{"formula": "RhSnSb", "sg": "F-43m", "case": "(331) surface", "xc": "r2SCAN", "E_surf [J/m^2]": 0.63}
{"formula": "half-Heusler SmPtSb", "case": "(3 1 0) slab", "xc": "r2SCAN", "E_surf [J/m^2]": 1.24}
{"formula": "Dy15Mg2I16Cl31", "sg": "P1", "case": "(101) surface", "xc": "r2SCAN+rVV10", "remark": "perhaps lowered by a distortion", "E_surf [J/m^2]": 0.19}
{"formula": "KTlTa2Te2O12", "sg": "Imm2", "case": "(101) surface", "xc": "r2SCAN", "remark": "may be polar", "E_surf [J/m^2]": 1.15}
{"formula": "PtHgCd2", "sg": "Fm-3m", "case": "(311) surface", "xc": "r2SCAN+rVV10", "remark": "perhaps lowered by a distortion", "E_surf [J/m^2]": 0.72}
{"formula": "InAlO3", "sg": "R-3", "case": "(2-1-13) surface", "xc": "r2SCAN", "remark": "perhaps lowered by a distortion", "E_surf [J/m^2]": 1.39}
{"formula": "monoclinic Ca3HgO2(O2)2", "sg": "C2", "case": "(1 1 2) slab", "xc": "r2SCAN", "E_surf [J/m^2]": 0.60}
{"formula": "ScTi5N3", "sg": "C2/m", "case": "(40-3) surface", "xc": "r2SCAN", "E_surf [J/m^2]": 2.23}
{"formula": "tetragonal BaLaPd4GeSi3", "sg": "P4/nmm", "case": "(0 0 1) slab", "xc": "r2SCAN", "E_surf [J/m^2]": 0.80}
{"formula": "hexagonal La5Si3O13", "sg": "P6_3/m", "case": "(10-11) slab", "xc": "r2SCAN", "E_surf [J/m^2]": 0.81}
{"formula": "trigonal CaMgCu2P2", "sg": "P-3m1", "case": "(01-12) slab", "xc": "r2SCAN+rVV10", "E_surf [J/m^2]": 1.18}
{"formula": "orthorhombic Hf2ZnN", "sg": "Cmcm", "case": "(0 0 1) slab", "xc": "r2SCAN", "E_surf [J/m^2]": 1.80}
{"formula": "monoclinic tungsten dioxide", "sg": "P2_1", "case": "(0 2 3) slab", "xc": "r2SCAN+U", "remark": "may be polar", "E_surf [J/m^2]": 1.76}
{"formula": "hexagonal BaSi4O9", "sg": "P-6c2", "case": "(10-11) slab", "xc": "r2SCAN", "remark": "perhaps lowered by a distortion", "E_surf [J/m^2]": 1.47}
{"formula": "trigonal CaZr2N3", "sg": "P-3m1", "case": "(01-13) slab", "xc": "r2SCAN", "E_surf [J/m^2]": 1.53}
{"formula": "rhombohedral YAgS2", "sg": "R-3m", "case": "(0001) slab", "xc": "r2SCAN", "E_surf [J/m^2]": 0.29}